Compound; Space group; Theory; Result
BaPt2In; R-3m; r2SCAN; (ρλ)_max (worst transport axis) 68.7 ×10⁻¹⁶ Ω m²
zirconium platinum hydride (ZrPtH); #129; r2SCAN; (ρλ)_max (worst transport axis) 15.6 ×10⁻¹⁶ Ω m²
Y8P3NSe3; R-3m; r2SCAN; (ρλ)_max (worst transport axis) 38.0 ×10⁻¹⁶ Ω m²
La-Cu-Ag compound La3Cu3Ag; #12; r2SCAN; (ρλ)_max (worst transport axis) 29.9 ×10⁻¹⁶ Ω m²
Mn-Rh compound MnRh; #65; r2SCAN; "(ρλ)_max (worst transport axis) 19.5 ×10⁻¹⁶ Ω m²; spin polarization of the current -17 %"
Cu-Au-Zn compound Cu3Au2Zn2; #12; r2SCAN; (ρλ)_max (worst transport axis) 10.4 ×10⁻¹⁶ Ω m²
barium bismuth arsenide (BaBiAs2); #12; r2SCAN+rVV10; (ρλ)_max (worst transport axis) 369 ×10⁻¹⁶ Ω m²
lanthanum platinum phosphide (LaPtP); #109; r2SCAN; (ρλ)_max (worst transport axis) 59.5 ×10⁻¹⁶ Ω m²
MgIr3(SO4)6; #146; r2SCAN; "(ρλ)_max (worst transport axis) 221 ×10⁻¹⁶ Ω m²; spin polarization of the current -100 %"
Ta-Sn compound TaSn2; #70; r2SCAN; (ρλ)_max (worst transport axis) 24.4 ×10⁻¹⁶ Ω m²
Ca-Cu-In-Sn compound Ca3CuIn3Sn2; #189; r2SCAN; (ρλ)_max (worst transport axis) 40.3 ×10⁻¹⁶ Ω m²
yttrium cobalt phosphide (Y2CoP); #11; r2SCAN; (ρλ)_max (worst transport axis) 98.0 ×10⁻¹⁶ Ω m²